Computed values

According to rev-vdW-DF2, W(CO)4 adsorbed on W(110) (remark: a ligand is bound by another atom than usual) has a work function shift on adsorption at 1 adsorbate per 1.14 nm² of 0.24 eV and a highest-frequency harmonic mode of the adsorbate of 1556 1/cm.

At the rev-vdW-DF2 level, CHC_ad on the RhAl(110) facet terminated by both Al and Rh in the presence of 15.8 preadsorbed aluminum atoms per nm² (supercell area of 1.01 nm²) (remark: the surface itself rearranges; an adsorbed state may be short-lived) shows a ΔΦ_ads of -0.03 eV and a highest-frequency harmonic mode of the adsorbate of 2940 1/cm.

At the rev-vdW-DF2 level, Cu(Me-amd) adsorbed on Al-terminated θ-CuAl2(001) precovered with 21.9 Cu per nm² (1.46 nm² cell, Me-amd: N,N'-dimethylacetamidinate) (remark: the surface itself rearranges; the layer rearranges into a lower form than its reference; an adsorbed state may be short-lived; the layer has a lower arrangement that the search missed; the layer is metastable) shows a ΔΦ_ads of -0.87 eV and a highest-frequency harmonic mode of the adsorbate of 3061 1/cm.